DFT results

Within DFT (r2SCAN), τ-MnAl (space group P4/mmm) (-0.8% biaxial strain in the (110) plane) (remark: without LO-TO splitting) is found to have a highest Γ-point phonon frequency of 333 cm⁻¹.
BaCu2GeS3Se (space group P1) (+2% biaxial strain in the (100) plane, other dimensions held) was studied in DFT-PBEsol (remark: without LO-TO splitting), where its highest Γ-point phonon frequency equals 370 cm⁻¹.